[DFT-HSE06] Cu2PSe4(101) slab (I-42m), film thickness 14.5 Å: electron work function = 5.83 eV
[DFT-r2SCAN] FePd2Cu (I4/mmm), (100) surface, 3.9 Å film: electron work function = 4.75 eV